Computed values

Crystal	Symmetry	Theory	Formation energy per atom [eV per atom]
MgHfCuZn	F-43m	DFT (r2SCAN)	-0.16